With PBEsol, we obtain for Sb2 Sn2 Te5 in P-1 (P-1 ordering, 50% unlike pairs) an E_form of -0.2 eV atom⁻¹.

Calculations on Co3 Fe1 Ni3 Pt1 in P4mm with r2SCAN yield a net magnetization of 1.4 μB/atom.